First-principles data

formula, space group, system, method, remark, result
"a-SiO2 surface, OH coverage 4.1 nm⁻²", -, "etch step (*O)3SiF + HCl(g) → (*O)2SiClF + *OH (HCl breaking the Si-O back bond), at a site where one Si atom starts bonded to F at 1.59, O at 1.60, O at 1.63, O at 1.63 Å, 1.45 nm² cell", transition-state theory on HSE06-D3(BJ)//r2SCAN+rVV10, "r2SCAN+rVV10 missed its lab check on barriers; one patch of a glass that a learned potential made; one site of one small amorphous model; the reference surface relaxed to a lower form; the surface is metastable, as it has a lower form", "log10 of the rate of crossing the barrier in s⁻¹ (from the gas at 1 Torr, per free site, 25 °C) -15.1; log10 of the rate of crossing the barrier in s⁻¹ (from the gas at 1 Torr, per free site, 250 °C) -7.6; log10 of the rate of crossing the barrier in s⁻¹ (from the gas at 1 Torr, per free site, 600 °C) -3.5; log10 of the rate constant of crossing the barrier in s⁻¹ (from the adsorbed state, 25 °C) -12.5; log10 of the rate constant of crossing the barrier in s⁻¹ (from the adsorbed state, 250 °C) -1.9; log10 of the rate constant of crossing the barrier in s⁻¹ (from the adsorbed state, 600 °C) 3.7"
hydroxyl-covered wurtzite-type ZnO(0001) bearing 5.6 bridge-bonded OH groups per square nanometer, -, "C atom (in C2H6Al; bonded to 3 H and Al; C-Al 1.96 Å) of reacted AlMe2Cl (split into C2H6Al (on O) and Cl (on Zn)), coverage 0.92 per nm²", r2SCAN ΔSCF on r2SCAN+rVV10 geometries, not checked against measurements; the slab has an unscreened polarization field; other products may be lower, core-level C 1s binding-energy shift (relative to C bonded to 3 H and Al in gaseous AlMe2Cl) -3.61 eV; initial-state part of the C 1s shift (relative to C bonded to 3 H and Al in gaseous AlMe2Cl) -2.69 eV; final-state (screening) part of the C 1s shift (relative to C bonded to 3 H and Al in gaseous AlMe2Cl) -0.92 eV
RhCl(CO)2* → Rh(CO)2* + Cl* on Al/Rh-terminated RhAl(110), -, -, rev-vdW-DF2, this method missed its lab check; it probably has a faster way to split; no saddle was found on the path, energy of the proposed path's top above the adsorbed reactant 0.14 eV; energy of the proposed path's top relative to the gas-phase reactant -3.20 eV
the reaction CH3C(CH)CC(CH)CH3* + O* → CH3C(C)CC(CH)CH3* + OH* on Ru(10-11), -, -, rev-vdW-DF2, "this method missed its lab check; close to its periodic image, so may depend on the cell's size", activation barrier from the separately adsorbed reactants 1.32 eV
Al(CH3)2Cl adsorbed on Al-terminated θ-CuAl2(001) precovered with 10.9 N per nm², -, 1.46 nm² cell, optB88-vdW//rev-vdW-DF2, the same calculation in rev-vdW-DF2 missed its lab check on clean surfaces; the surface itself rearranges; may include a further rebuilding of the surface, adsorption energy (negative if bound) -2.32 eV
gas-phase reaction BMe2(NHtBu) → BMe2(NH2) + Me2C=CH2, -, -, ωB97M(2)//PBE0-D3(BJ), not checked against measurements, activation enthalpy at 298 K (one step) 339.6 kJ/mol
monoclinic HfO2, P21/c, "Na on Hf's site, charge -3, no free-carrier scattering, 1e20 defects/cm³, averaged over directions", PBEsol (partly with r2SCAN force constants) + T-matrix and Boltzmann transport, the same calculation in r2SCAN missed its lab check on dopants that give free carriers; the defect's scattering is probably a little low; the host's anharmonic force constants fit less well than usual, lattice thermal conductivity at 200 K 14.8 W/(m K); lattice thermal conductivity at 400 K 7.96 W/(m K); lattice thermal conductivity at 600 K 5.65 W/(m K)
an isolated pair of neutral S and Cu atoms, -, "lowest electronic state found, relative to the separate atoms", scalar-relativistic r2SCAN, not checked against measurements, interaction energy (0.2 Å apart) 8809.6 eV; interaction energy (0.25 Å apart) 5505.3 eV; interaction energy (0.3 Å apart) 3585.4 eV; interaction energy (0.35 Å apart) 2402.9 eV; interaction energy (0.4 Å apart) 1667.8 eV; interaction energy (0.45 Å apart) 1200.3 eV
"SiH3(NMe2) adsorbed on bare cubic TaN(100), distorted", -, "coverage 0.65 per nm², intact", rev-vdW-DF2, "the same calculation in r2SCAN+rVV10 missed its lab check; the thin slab distorts; the surface is metastable, as it has a lower form", adsorption energy (negative if bound) -2.03 eV
amorphous InGaZnO4 (cooled at 270 K/ps), -, "In atom (bonded to 7 O at 2.14 to 2.36 Å), defect-free, quenched sample 4", HSE06 on r2SCAN geometries, "such values missed their lab check, which had only other elements; a learned potential made the glass; the sign means little, as η is near 1", quadrupole coupling C_Q of ¹¹⁵In 111 MHz
polar o-phase of ZrO2 (Pca2₁), -, "(111) film at -3% biaxial strain, uniform polarization reversal through the tetragonal structure", r2SCAN+rVV10, not checked against measurements; the tetragonal structure is distorted, spontaneous polarization (half the charge switched along c) 60.2 μC/cm²; spontaneous polarization (normal to the film) 36.3 μC/cm²
isolated neutral B–Ir diatomic system, -, "lowest electronic state found, relative to the separate atoms", scalar-relativistic MP2, not checked against measurements, interaction energy (0.5 Å apart) 595.2 eV; interaction energy (0.6 Å apart) 331.9 eV